DFT results

An O atom (neighbours Ga at 1.83 Å (which has 4 O), Ga at 1.92 Å (3 O), In at 2.14 Å (6 O); 3.02 Å from the defect) at an O vacancy holding one H (charge -1; as H on metal; the missing O was bonded to 1 In and 2 Ga; nearest metals Ga at 1.3 Å, Ga at 1.8 Å, In at 2.4 Å, Ga at 3.1 Å and Ga at 3.6 Å) in a-InGaO (In:Ga = 1:5) was studied in HSE06 ΔSCF on r2SCAN geometries (remark: not checked against measurements; a learned potential made the glass; the structure isn't a minimum in HSE06; it may ionize in a larger cell; metals trap two of the electrons, and in HSE06 such forms are almost never as stable as charge +1; without the cell's charged background, about 0.2 eV higher per unit of positive charge), where its O 1s core-level binding energy shift relative to the O average in the defect-free film equals -1.10 eV.

Within ωB97M-V//ωB97X-D3(BJ), the gas-phase dissociation Pt(OH)(acac)⁻ → Pt(acac) + OH⁻ (acac: acetylacetonato) (remark: not checked against measurements) is found to have a dissociation energy D_0 of 3.45 eV.

H_i defect in amorphous In-Hf-Zn oxide, cation ratio In:Hf:Zn = 3:1:2 (simulation cell of 145 atoms, sample ID 3) was studied in r²SCAN (remark: a learned potential made the glass; not checked against measurements; the RPA puts such levels lower in energy), where its (+1/-1) transition level below the conduction band minimum (most stable site for each charge state, hydride only for charge -1) equals -0.83 eV and its depth of the thermodynamic transition level ε(+1/-1) below the CBM, using the most stable site for each charge equals -0.62 eV.

a rutile TiO2 supercell (16 formula units) containing 1 interstitial H plus 1 Gd substituting for Ti (stress-free P1 phase, most stable arrangement tested, ideal rutile frame with a ≤ b, single-domain state at fixed strain and 0 K) was studied in LDA (remark: the same calculation in r2SCAN+rVV10 missed its lab check; the rutile cell can't hold a distortion that may lower it; the cell is polar, so this may be a frozen ferroelectric's response; undoped rutile TiO2 comes out much too soft), where its minimum principal static relative permittivity equals 107, its middle eigenvalue of the static dielectric tensor equals 139 and its largest principal zero-frequency dielectric constant equals 220.

A Ga atom (neighbours O at 1.82, 1.85 and 1.86 Å; H at 1.67 Å; nearest metal Zn at 2.94 Å; 1.67 Å from the defect) at an O vacancy holding one H (charge -1; as H on metal; the missing O was bonded to 1 Ga and 3 Zn; nearest metals Ga at 1.8 Å, Zn at 1.9 Å, Zn at 2.5 Å, Zn at 2.9 Å and Zn at 3.3 Å) in a-InGaZnO (In:Ga:Zn = 2:1:3) was studied in HSE06 ΔSCF on r2SCAN geometries (remark: not checked against measurements; a learned potential made the glass; it may ionize in a larger cell; metals trap two of the electrons, and in HSE06 such forms are almost never as stable as charge +1; without the cell's charged background, about 0.2 eV higher per unit of positive charge), where its Ga 2p core-level binding energy shift relative to the Ga average in the defect-free film equals 0.14 eV.

Within r²SCAN, stannic oxide (SnO2) (P42/mnm, no. 136) (rutile-type structure, uniaxial tension along [100], other stresses relaxed) is found to have a true tensile stress at 15% strain of 19.4 GPa, a true tensile stress at 17.5% strain of 21.9 GPa, a true tensile stress at 20% strain of 23.9 GPa and a true tensile stress at 22.5% strain of 25.4 GPa.

Within rev-vdW-DF2, the reaction Ru(CH2CHCHCH2)(PhEt)* → Ru(PhEt)* + CH2CHCHCH2* on Ru(0001) precovered with 5.0 O per nm² (1.59 nm² cell, PhEt: ethylbenzene) (remark: this method missed its lab check on clean surfaces' barriers; the barrier may be far too high, as the path may not begin at the reactant's lowest pose; DFT didn't follow the whole path) is found to have a transition-state level on the energy profile, with the gas-phase reactant as zero of -1.49 eV and a difference in gas-referenced transition-state energy between the covered and clean surfaces (covered − clean) of 1.38 eV.

Within r²SCAN, a vacancy–H defect pair (V_As–H_i) in CuAu-type InGaAs2 (In and Ga in alternate (001) planes (the real alloy is mostly random), charge +2, C2v symmetry, local vibrational mode: the 3rd highest of 3, a bend or wag of H across its bonds to In and In) (remark: the structure may be metastable in r2SCAN) is found to have a harmonic wavenumber of 558 1/cm, a harmonic wavenumber for a supercell of 64 lattice sites with single-k-point sampling of 558 1/cm and a harmonic vibrational frequency of the deuterated defect (H → D) of 396 1/cm.

Within PBEsol on r2SCAN geometries, Cr in solid solution in ditantalum nitride (Ta2N) (P-31m, no. 162) (rich limits from the elemental reference phases or the onset of spontaneous vacancy formation, neglecting secondary compound phases) (remark: the same calculation in r2SCAN missed its lab check) is found to have an equilibrium activation energy Q for diffusion via Ta vacancies in the Ta-rich limit, measured from its lowest-energy site of 5.57 eV and an equilibrium E_a for Ta-vacancy-assisted diffusion from the ground-state site, N-rich of 3.99 eV.

the elementary step HCOOH* → HCOO* + H* on EtCp-covered Ir(111) (1.9 EtCp nm⁻²) (slab cell with a surface area of 1.61 nm²) was studied in harmonic transition-state theory on RPBE//rev-vdW-DF2 (remark: any barrier to entering the layer is left out), where its log10 of the reactive sticking coefficient at 300 °C, neglecting site blocking by the layer equals -7.8.

Within r2SCAN with HSE06 band edges, Pt at an interstitial site in MgZn7Se8 (F-43m, no. 216) (ordered alloy) (remark: a lower state may be missing; spin-orbit coupling matters here, and is left out; less sure for a partly filled d or f shell; the host's gap may be too narrow) is found to have a (+1/0) donor level above the valence band of 0.71 eV and a donor ionization energy (+1/0) of 1.78 eV.

a free-standing (211) film of 5 cation layers cut from antipolar orthorhombic (Pbca) HfO2 (indexed on a 10.0 × 5.2 × 5.0 Å cell, with 4 × (O replaced by NH) on each face per 89 Å² cell) was studied in r2SCAN+rVV10 (remark: not checked against measurements), where its out-of-plane distance between metal-ion layers 1 and 2, numbered from each free surface and averaged over the two equals 2.922 Å and its out-of-plane distance between metal-ion layers 2 and 3, numbered from each free surface and averaged over the two equals 2.938 Å.